Calculated properties

HISS run on CsY2F7 (Cmmm, #65) finished: calculated widest DOS gap near the Fermi level EF = 9.858 eV, calculated energy separation between the highest filled and lowest empty states = 9.858 eV
AM05 run on Sn2Si6C2Ge5P (Cm, #8), far pair finished: N(E) within ~0.4 eV of EF = 0.167 states/eV per atom
HSE06 run on Sc3Pd2 (R-3, #148), substitutional W impurity at the Sc site (W(Sc)) (10-fold site), 1 in 18 finished: substitution energy E_sub = 2.94 eV
r2SCAN run on Fe5Ir(101) (P4/mmm, #123), 10.7 Å film finished: work function Φ = 4.10 eV
HISS run on Be3ZnTe4 (P-43m, #215), substitutional B impurity at the Be site (B(Be)), 8.33% B (remark: doubtful: the cells may be in different spin or electronic states, so their differences needn't come from the stated change) finished: calculated widest DOS gap near the Fermi level EF = 1.838 eV, calculated energy separation between the highest filled and lowest empty states = 0.320 eV
LDA run on Na4AgI5 (R-3m, #166), neutral I vacancy defect (Vac(I)) (site 2 of 3), 30-atom cell (remark: doubtful: the moment doesn't fit the electron count, so bands are partly filled on this k-mesh) finished: total spin moment ms of the cell = 0.868 μB, highest spin moment of any atom = 0.014 μB
MACE-MPA-0+D3(BJ) (machine-learned potential) run on CdZn4S3Te2 (Imm2, #44) finished: Hill-averaged shear modulus GH = 17.91 GPa, Young's modulus (Voigt–Reuss–Hill average) = 48.88 GPa, Poisson's ratio (Voigt–Reuss–Hill average) = 0.364, polycrystalline P-wave velocity = 4.077 km s⁻¹, aggregate shear-wave velocity VS = 1.883 km s⁻¹, Debye temperature ΘD from the average sound velocity = 219.4 K
PBEsol run on BaZn6Si2 (P4/mmm, #123), substitutional Hg impurity at the Zn site (Hg(Zn)) (12-fold site), 1 in 24 finished: substitution energy E_sub = -0.05 eV
r2SCAN+rVV10 run on MgTiNi4 (F-43m, #216), substitutional Cu impurity at the Ni site (Cu(Ni)), 1 in 16 finished: N(E) within ~0.4 eV of EF = 0.785 states/eV per atom
MACE-MPA-0 (machine-learned potential) run on BiVO4 (Pbcn), (010) surface, 17.8 Å film finished: surface energy = 0.24 J m⁻²
PET-OMat-S (machine-learned potential) run on CoCuAu2In2 (C2/m, #12) finished: ΔE_mix vs. Imma CuAuIn and Imma CoAuIn = -14.22 meV atom⁻¹
r2SCAN run on IrRhAl2 (Fm-3m, #225) finished: mean atomic volume = 13.3 Å3/atom
HSE06 run on brownmillerite-type Sr2In2O5, substitutional K impurity at the Sr site (K(Sr)), 12.5% K finished: calculated energy separation between the highest filled and lowest empty states = 0.000 eV
r2SCAN+rVV10+SOC run on Ag2CrBr6 (R-3, #148) finished: N(E) within ~0.2 eV of EF = 0.786 states/eV per atom, highest spin moment of any atom = 3.040 μB, largest magnitude of the atomic orbital moment μL = 0.015 μB
HSE06 run on V2RhGa(100) (I4/mmm, #139), 10.3 Å film finished: work function Φ = 4.55 eV
r2SCAN run on SrMgAu (Pnma), (001) surface, 13.4 Å film (remark: doubtful) finished: N(E) within ~0.2 eV of EF = 0.608 states/eV per atom